DFT results

crystal & space group & system & method & remark & result \\
\hline
Mg$_{3}$Se$_{2}$S & No. 9 & S interstitial ($\mathrm{S_{i}}$) & hybrid DFT (HSE06) & - & (0/2-) thermodynamic transition level above the valence band edge 3.04 eV; (0/2-) thermodynamic transition level below the conduction band edge 0.81 eV \\
Y2Se3 & Fddd & Mn on Y's site, site 16g at 0.12 0.12 0.04 & hybrid DFT (HSE06) & - & (+/0) thermodynamic transition level above the valence band edge 0.20 eV; donor ionization energy (+/0) 1.87 eV; acceptor ionization energy (0/-) 0.67 eV; (0/-) thermodynamic transition level below the conduction band edge 1.41 eV \\
cubic Cu$_{5}$Lu(1 1 1) surface & - & outermost layer 3 Cu, subsurface Lu & DFT (r2SCAN) & - & WF 4.7 eV \\
Ag$_{2}$PO$_{3}$F & No. 15 & Cl-for-O substitution ($\mathrm{Cl_{O}}$), Wyckoff site 8f, x = 0.15, y = 0.15, z = 0.11, optimal growth conditions for forming this defect & r²SCAN with HSE06 band edges & - & formation energy in the +1 charge state with the Fermi level at the valence band maximum 0.80 eV; formation energy in the 0 charge state with the Fermi level at the valence band maximum 3.10 eV; formation energy in the -1 charge state with the Fermi level at the valence band maximum 4.84 eV \\
VSiF$_{6}$(11$\bar{2}$0) surface & No. 148 & outermost layer F, subsurface F and F, from the bulk band edges & hybrid DFT (HSE06) & - & electron affinity χ 1.6 eV \\
Nb$_{3}$Cl$_{8}$(0001) surface & No. 164 & outermost layer 3 Cl, subsurface Cl, from the bulk band edges & hybrid DFT (HSE06) & - & IP 5.2 eV \\
Ba$_{2}$GeSe$_{4}$ & No. 11 & - & r²SCAN+rVV10 & - & closest Ge–Se contact distance 2.34 Å; closest Ba–Se contact distance 3.24 Å \\
InPdDy(10$\bar{1}$0) surface & No. 189 & outermost layer a half layer of InPdDy, subsurface In & DFT (r2SCAN) & - & WF 3.9 eV \\
CoGdC(1 0 0) surface & No. 131 & outermost layer Gd$_{2}$C, subsurface Co$_{2}$C & DFT (r2SCAN) & - & WF 3.4 eV \\
La3CuSnSe7 & P63 & F on Se's site, site 6c at 0.1 0.25 0.47, in the growth that favours it most & r²SCAN+rVV10 with HSE06 band edges & - & formation energy in the +1 charge state with the Fermi level at the valence band maximum 0.66 eV; formation energy in the 0 charge state with the Fermi level at the valence band maximum 2.72 eV; formation energy in the -1 charge state with the Fermi level at the valence band maximum 4.18 eV \\
tetragonal spinel NbZnLiO$_{4}$(1 0 0) surface & No. 95 & outermost layer a half layer of Li, subsurface 2 O & DFT (r2SCAN) & - & occupied surface-state energy relative to the VBM 0.12 eV; direction-averaged surface stress (tensile positive) 0.2 N/m \\
BaSr2MgSi2O8 & P-3m1 & (10-10) surface, ending in half a plane of BaMg over 2 O and SrSiO2, from the bulk band edges & hybrid DFT (HSE06) & - & electron affinity χ -1.6 eV \\
Zn$_{3}$HgTe$_{4}$ & No. 31 & Te-on-Zn antisite ($\mathrm{Te_{Zn}}$), Wyckoff 2a (0, 0.83, 0.5), at the chemical potential limit that most favors the defect & r²SCAN+rVV10 with HSE06 band edges & - & formation energy in the +2 charge state with the Fermi level at the valence band maximum 1.15 eV; formation energy in the +1 charge state with the Fermi level at the valence band maximum 1.30 eV; formation energy in the 0 charge state with the Fermi level at the valence band maximum 1.65 eV; formation energy in the -1 charge state with the Fermi level at the valence band maximum 2.94 eV; formation energy in the -2 charge state with the Fermi level at the valence band maximum 3.95 eV \\
CoNaCs$_{2}$Cl$_{6}$ & No. 71 & Na hopping between interstitial positions, ion charge: 1, path: the easiest & r²SCAN+U+rVV10 on a learned potential's paths & - & migration energy 0.45 eV \\
LiMn2O4 & C2/m & (100) surface, ending in Li over 2 O, from the bulk band edges & r²SCAN+U & - & IP 4.8 eV \\
ScHf3S6 & C2/m & (001) surface, ending in half a plane of Hf over 3 S & DFT (r2SCAN) & - & surface energy σ 0.7 J/m^2 \\
Ba3Hf2O7 & I4/mmm & Hf vacancy & r²SCAN with HSE06 band edges & - & no. of unpaired electrons for defect charge -3 1; no. of unpaired electrons for defect charge -4 0.00 \\
InP & - & vacancy-Sn pair ($\mathrm{V_{In}}$–$\mathrm{Sn_{In}}$) & DFT (r2SCAN) & Sn_In–v_In(0) can rearrange into a lower defect; Sn_In–v_In can rearrange into a lower defect; v_In can rearrange into a lower defect & E$_{b}$ (positive = bound) for $\mathrm{Sn_{In}}^{+}$ + $\mathrm{V_{In}}^{-}$ ⇌ ($\mathrm{Sn_{In}}$-$\mathrm{V_{In}}$)$^{0}$ 0.47 eV \\
RbBS$_{3}$ & No. 14 & P-for-S substitution ($\mathrm{P_{S}}$), Wyckoff 4e, x = 0.43, y = 0.68, z = 0.67 & hybrid DFT (HSE06) & - & (+/0) thermodynamic transition level above the valence band edge 0.95 eV; donor ionization energy (+/0) 2.52 eV; acceptor ionization energy (0/-) 1.33 eV; (0/-) thermodynamic transition level below the conduction band edge 2.14 eV \\
BaLiAs & No. 187 & H interstitial defect ($\mathrm{H_{i}}$) & r²SCAN+rVV10 with HSE06 band edges & - & (+/-) thermodynamic transition level above the valence band edge 0.21 eV; (+/-) thermodynamic transition level below the conduction band edge 1.01 eV \\
Mo$_{2}$Sr$_{5}$N$_{7}$ & No. 2 & P-for-N substitution ($\mathrm{P_{N}}$), 2i site, fractional coordinates 0.03, 0.55, 0.82, growth regime where this defect forms most readily & r²SCAN with HSE06 band edges & - & formation energy in the 0 charge state with the Fermi level at the valence band maximum 0.64 eV \\
perovskite BaZrS3 & Pnma & N on S's site, site 4c at 0.5 0.25 0.56 & hybrid DFT (HSE06) & - & (3+/+) thermodynamic transition level above the valence band edge 0.70 eV; (3+/+) thermodynamic transition level below the conduction band edge 1.11 eV; (+/-) thermodynamic transition level above the valence band edge 1.05 eV; (+/-) thermodynamic transition level below the conduction band edge 0.76 eV \\
TaZrC$_{2}$ & No. 166 & - & DFT (r2SCAN) & - & density of states at the Fermi energy including spin-orbit interaction 0.27 per eV per atom; cohesive energy per atom with spin-orbit coupling (SOC) 7.98 eV/atom \\
B2 BaS(1 1 0) surface & - & outermost layer BaS, subsurface BaS & r²SCAN+rVV10 & - & surface energy σ 0.7 J/m^2 \\